DFT results

With r2SCAN meta-GGA, we obtain for HfNiSi (space group F-43m) a phonon contribution to the Helmholtz free energy (T = 50 K) of 42 meV atom⁻¹, a phonon contribution to the Helmholtz free energy (T = 100 K) of 40 meV atom⁻¹, a phonon contribution to the Helmholtz free energy (T = 200 K) of 26 meV atom⁻¹, a phonon contribution to the Helmholtz free energy (T = 298 K) of 4 meV atom⁻¹, a phonon contribution to the Helmholtz free energy (T = 600 K) of -108 meV atom⁻¹ and a phonon contribution to the Helmholtz free energy (T = 1000 K) of -314 meV atom⁻¹.
With r2SCAN + SOC, we obtain for negative charge carriers (e⁻) in Cd₄BeTe₅ (cadmium beryllium telluride) (space group I-4, #82) a S at carrier concentration 1e+18 cm⁻³ and T = 900 K of -374 μV/K, a S at carrier concentration 1e+19 cm⁻³ and T = 900 K of -190 μV/K and a S at carrier concentration 1e+20 cm⁻³ and T = 900 K of -80 μV/K.
With r2SCAN+U, we obtain for namansilite (MnNaSi₂O₆) an energy above the convex hull of 0.0 meV atom⁻¹ and a ρ of 3.59 g cm⁻³. As measured, MnNaSi2O6 (C2/c) has a density of 3.61 g/cm³ (namansilite (pyroxene)).
With r2SCAN meta-GGA, we obtain for indium (In) (space group I4/mmm, #139) a ⟨v_F²⟩^(1/2) of 1.69 ×10⁶ m/s, a logarithmic moment ωln of the Eliashberg function of 5.0 meV, a coupling-weighted RMS phonon energy of 6.8 meV, an Eliashberg function moment 2∫ω α²F(ω) dω of 52 meV², a phonon energy at 50% of the integrated e-ph coupling strength λ of 5.0 meV and an energy of the highest-frequency phonon mode of 14 meV.
Calculations on Mn₂HfSe₆ (manganese hafnium selenide) (space group C2/m, #12) (600 K) with r2SCAN+rVV10 yield a median group velocity vg of the heat carriers in the most thermally resistive direction of 1.2 km s⁻¹ and a median lifetime of heat-carrying phonons along the direction of lowest thermal conductivity of 31 ps.
Calculations on the Dy-Mg-In compound DyMgIn (space group P-62m, #189) with HSE06 hybrid DFT yield a Seebeck tensor component Saa at 300 K without doping of -3 μV/K, a Seebeck tensor component Saa at 600 K without doping of -7 μV/K, a Seebeck tensor component Saa at 900 K without doping of -13 μV/K, a thermoelectric power of the undoped crystal parallel to the c axis at 300 K of -16 μV/K, a thermoelectric power of the undoped crystal parallel to the c axis at 600 K of -31 μV/K and a thermoelectric power of the undoped crystal parallel to the c axis at 900 K of -37 μV/K.
With r2SCAN meta-GGA, we obtain for LiTbCu2P2 (space group P-3m1) a superconducting transition temperature for μ* = 0.10 without 4f moments of 0.00 K and a superconducting transition temperature for μ* = 0.16 without 4f moments of 0.00 K.
Calculations on Ca3Bi2Te6 (space group R-3m) (at 300 K) with r2SCAN+rVV10 yield a κ_lat of 2.0 W/(m K), an isotopically pure κph of 2.0 W/(m K), a lattice thermal conductivity at a grain size of 100 nm of 1.5 W/(m K), a thermal diffusivity α (lattice only) of 1.6 mm²/s, a heat capacity at constant volume (Cv) of 1.21 MJ/(m³ K) and a Cv-weighted anharmonic phonon linewidth as % of frequency of 1.5.
With PBEsol on HSE06 bands, we obtain for negative charge carriers (e⁻) in Föppl-structure lithium peroxide a drift mobility along the a axis at 300 K of 12 cm²/Vs and a 300 K charge-carrier drift mobility parallel to the c-axis of 54 cm²/Vs.
With r2SCAN meta-GGA, we obtain for TiGeSi (space group C2/c) an average frequency weighted by the Ti partial VDOS of 258 cm-1, an average frequency weighted by the Ge partial VDOS of 170 cm-1 and an average frequency weighted by the Si partial VDOS of 262 cm-1.
With r2SCAN+rVV10, we obtain for InK₆Te₄Cl (space group P6₃mc, #186) a frequency of the highest phonon mode of 189 cm-1, a highest zone-centre LO frequency of 189 cm-1, a phonon band centre of 98 cm-1, a Debye temperature θD from the average phonon frequency of 188 K, a largest gap in the vibrational density of states (VDOS) of 0 cm-1 and a zero-point energy (ZPE) of 18.2 meV atom⁻¹.
Calculations on holes in Li6UO6 (space group R-3m) with HSE06 + SOC yield a S at carrier concentration 1e+18 cm⁻³ and T = 600 K of 732 μV/K, a S at carrier concentration 1e+19 cm⁻³ and T = 600 K of 534 μV/K, a S at carrier concentration 1e+20 cm⁻³ and T = 600 K of 339 μV/K and a S at carrier concentration 1e+21 cm⁻³ and T = 600 K of 166 μV/K.
Calculations on Be₂Y₂SiO₇ (space group P-42₁m, #113) with r2SCAN meta-GGA yield an enthalpy of formation of -3.45 eV/atom.
Calculations on CoSb₂O₄ (space group P4₂/m, #84) with HSE06 hybrid DFT yield an electronic contribution to the dielectric constant of 4.42, a refractive index of 2.10, a birefringence Δn of 0.068, a normal-incidence reflectivity from ε∞ of 0.126 and an electronic contribution to the polarizability of 13.8 Å³ per formula unit.
Calculations on Ca₃Cu₂Zn₂P₄ (calcium copper zinc phosphide) (space group P-3m1, #164) with r2SCAN meta-GGA yield an average second-order on-site IFC of Ca atoms of 79 N/m, an average second-order on-site IFC of Cu atoms of 98 N/m, an average second-order on-site IFC of Zn atoms of 85 N/m and an average second-order on-site IFC of P atoms of 138 N/m.
Calculations on SrZr₄As₆O₂₄ (space group R-3, #148) with r2SCAN meta-GGA yield an enthalpy of formation of -2.33 eV/atom.